DFT results

formula  symmetry  case  theory  remark  result
SrPdSb  P63/mmc, hexagonal  Sn_Sb, 1 in 8  LDA  -  electronic DOS in a window of about ±0.4 eV centered on the Fermi energy 0.675 states/eV per atom
Sc3Pd2Zn7  C2/m, monoclinic  Pt_Pd, 1 in 6  N12  -  electronic DOS in a window of about ±0.4 eV centered on the Fermi energy 0.778 states/eV per atom
Ag9Ga2Sn  P4/mmm, tetragonal  Cd_Ag (site 2 of 4), 1 in 18  LAK  doubtful  electronic DOS in a window of about ±0.4 eV centered on the Fermi energy 0.287 states/eV per atom
MgZrRhZn  F-43m, cubic  Cd_Mg, 1 in 8  r2SCAN  -  electronic DOS in a window of about ±0.4 eV centered on the Fermi energy 0.608 states/eV per atom
GaBi  P2/m  -  r2SCAN  doubtful  electronic DOS in a window of about ±0.4 eV centered on the Fermi energy 0.434 states/eV per atom
SrIr2B2  Fddd, orthorhombic  -  PBEsol  -  electronic DOS in a window of about ±0.4 eV centered on the Fermi energy 0.192 states/eV per atom
NiAu3As8  R-3  -  LDA  -  electronic DOS in a window of about ±0.4 eV centered on the Fermi energy 0.426 states/eV per atom
NbO (niobium(II) oxide)  Pm-3m, cubic  Fe_Nb, 1 in 12  HSE06  -  electronic DOS in a window of about ±0.4 eV centered on the Fermi energy 0.253 states/eV per atom; spin polarization near E_F 10.91 %; total spin magnetic moment of the cell 3.506 μB; highest spin moment of any atom 3.391 μB
MnAl (manganese aluminum)  Pm-3m, cubic  W_Al, 25% W  vdW-DF  -  electronic DOS in a window of about ±0.4 eV centered on the Fermi energy 0.850 states/eV per atom; spin polarization near E_F -76.87 %; total spin magnetic moment of the cell 5 μB; highest spin moment of any atom 1.398 μB
A15 V3Sn  -  Re_V, 1 in 24  PBEsol  -  electronic DOS in a window of about ±0.4 eV centered on the Fermi energy 1.264 states/eV per atom
La4Rh3  I-43d, cubic  neutral V_La, 28-atom cell  HSE06  -  electronic DOS in a window of about ±0.4 eV centered on the Fermi energy 0.494 states/eV per atom
La4GeAs2  I-42d, tetragonal  Pb_Ge, 1 in 4  optB88-vdW  -  electronic DOS in a window of about ±0.4 eV centered on the Fermi energy 0.820 states/eV per atom
Al12CoNi2  C2/m, monoclinic  -  r2SCAN  -  electronic DOS in a window of about ±0.4 eV centered on the Fermi energy 0.355 states/eV per atom
TiAuZnGa  P-1  -  r2SCAN  -  electronic DOS in a window of about ±0.4 eV centered on the Fermi energy 0.548 states/eV per atom; Hill-averaged shear modulus G_H 59.75 GPa; aggregate Young's modulus Y (VRH) 155.8 GPa; Poisson's ratio (Hill) 0.304; polycrystalline P-wave velocity 4.582 km/s; transverse acoustic velocity v_T in polycrystalline form 2.433 km/s
ScTaRuFe  F-43m, cubic  Nb_Ta, 1 in 8  r2SCAN  doubtful  electronic DOS in a window of about ±0.4 eV centered on the Fermi energy 0.323 states/eV per atom
VMo4Ge3  I4/mcm, tetragonal  -  HSE06  -  electronic DOS in a window of about ±0.4 eV centered on the Fermi energy 0.434 states/eV per atom
PtAuCuIn  I-4m2, tetragonal  Fe_Pt, 1 in 8  BEEF-vdW  -  electronic DOS in a window of about ±0.4 eV centered on the Fermi energy 0.361 states/eV per atom; spin polarization near E_F -11.04 %; highest spin moment of any atom 2.571 μB
Pt2Ni3Cu5  P-6m2, hexagonal  Au_Ni (site 2 of 2), 16.7% Au  HSE06  -  electronic DOS in a window of about ±0.4 eV centered on the Fermi energy 0.287 states/eV per atom; highest spin moment of any atom 1.248 μB
V3W  P4/mmm, tetragonal  neutral v_W, 32-atom cell  r2SCAN  -  electronic DOS in a window of about ±0.4 eV centered on the Fermi energy 1.288 states/eV per atom
Ba4SbS2  P21/m, monoclinic  neutral Sb_S, 28-atom cell  r2SCAN  -  electronic DOS in a window of about ±0.4 eV centered on the Fermi energy 0.502 states/eV per atom
Au6Ag5Cu  Immm, orthorhombic  -  r2SCAN  -  electronic DOS in a window of about ±0.4 eV centered on the Fermi energy 0.259 states/eV per atom
ZrPd2Si2  I4/mmm  neutral N interstitial, 25-atom cell  PBEsol  -  electronic DOS in a window of about ±0.4 eV centered on the Fermi energy 0.452 states/eV per atom
NbAu2  P6/mmm  -  rev-vdW-DF2  -  electronic DOS in a window of about ±0.4 eV centered on the Fermi energy 0.370 states/eV per atom
La2Pt8P  Cm, monoclinic  -  r²SCAN+SOC  -  electronic DOS in a window of about ±0.4 eV centered on the Fermi energy 0.437 states/eV per atom
ZrTiSn  P31m  -  r2SCAN  -  electronic DOS in a window of about ±0.4 eV centered on the Fermi energy 0.701 states/eV per atom
NaBaNb2O6  P4/mmm  Sr substituting for Ba, 25% Sr  MS-B86bl  -  electronic DOS in a window of about ±0.4 eV centered on the Fermi energy 0.178 states/eV per atom
VWAs8  C2, monoclinic  -  PBEsol  -  electronic DOS in a window of about ±0.4 eV centered on the Fermi energy 0.330 states/eV per atom; WAs4–VAs4 mixing energy (C2/c endmembers as reference) -5.308 meV atom⁻¹
Ti2Ni  Fd-3m, cubic  Sn_Ni, 1 in 8  LDA  -  electronic DOS in a window of about ±0.4 eV centered on the Fermi energy 1.431 states/eV per atom
Nb2Co3Ge  P63/mmc, hexagonal  -  LDA  -  electronic DOS in a window of about ±0.4 eV centered on the Fermi energy 1.203 states/eV per atom
In4La2PtLi  Pm  -  HSE06  -  electronic DOS in a window of about ±0.4 eV centered on the Fermi energy 0.471 states/eV per atom
Cu3Sn  P63/mmc, hexagonal  W_Sn, 16.7% W  HSE06  -  electronic DOS in a window of about ±0.4 eV centered on the Fermi energy 0.268 states/eV per atom
NbMo7  R-3m, rhombohedral  neutral B_i, 32-atom cell  HSEsol  -  electronic DOS in a window of about ±0.4 eV centered on the Fermi energy 0.434 states/eV per atom